Calculated properties

At the r2SCAN level, the Σ65 (11 3 0)[001] symmetric tilt grain boundary in bcc Mo (remark: this method missed its lab check) shows a grain boundary energy per unit area of 2.139 J/m² and an excess volume per unit area of 0.25 Å.
At the RPBE level, the asymmetric 35° boundary between (7 -9 2 13)- and (-5 -1 6 17)-terminated grains of hcp Ru (remark: not checked against measurements) shows a grain boundary energy per unit area of 2 J/m².
According to r2SCAN, the asymmetric 43.1° grain boundary (3 -15 5)/(13 -9 3) (Σ37) in CsCl-type RuAl (remark: not checked against measurements) has a grain boundary energy per unit area of 1.73 J/m².
At the RPBE level, the 80° (5 1 2)/(1 -1 -10) asymmetric grain boundary in Os2Al3-type Ru2Al3 (remark: not checked against measurements) shows a grain boundary energy per unit area of 1.48 J/m².
At the r2SCAN level, the Σ11 (110) twist grain boundary in fcc Al (remark: this method missed its lab check) shows a grain boundary energy per unit area of 0.691 J/m² and an excess volume per unit area of 0.44 Å.
According to RPBE, the Σ83 (119)[1-10] symmetric tilt grain boundary in rock-salt ZrN (remark: not checked against measurements) has a grain boundary energy per unit area of 1.847 J/m².
At the RPBE level, the asymmetric 35.4° grain boundary (1 -4 1)/(-11 -4 5) (Σ27) in bcc W (remark: not checked against measurements) shows a grain boundary energy per unit area of 2.52 J/m².
At the PBEsol level, the Σ55 (9-52)[11-2] symmetric tilt grain boundary in fcc Ir (remark: the same calculation in r2SCAN missed its lab check) shows a grain boundary energy per unit area of 2.053 J/m².
At the PBEsol level, the [1-10]-axis Σ3 (22-1)/(001) asymmetric tilt CSL boundary in Ta (bcc) (remark: the same calculation in r2SCAN missed its lab check) shows a grain boundary energy per unit area of 0.933 J/m².
According to PBEsol, the asymmetric 26.5° grain boundary (7 -12 4)/(-13 -6 2) (Σ19) in fluorite CoSi2 (remark: not checked against measurements) has a grain boundary energy per unit area of 1.06 J/m².
According to r2SCAN, the (11-21)[1-100] symmetric tilt grain boundary of hcp Ti (remark: this method missed its lab check; a lower structure may exist) has a grain boundary energy per unit area of 0.288 J/m² and an excess volume per unit area of -0.05 Å.
At the PBEsol level, the Σ41 (910)[001] symmetric tilt grain boundary in fcc Cu (remark: the same calculation in r2SCAN missed its lab check; may depend on the cell's size) shows a grain boundary energy per unit area of 0.793 J/m².